DFT results

The (Bi_Si–Sb_Si) defect complex in diamond cubic Si (space group Fd-3m) (spin magnetic moments of 0 and 1 μB in charge states +2 and +1, respectively) was studied in HSE (remark: the pair isn't bound at some charges; such barriers missed their lab check, and real ones can be far lower), where its Marcus capture barrier (electron capture at charge +2) equals 0.86 eV.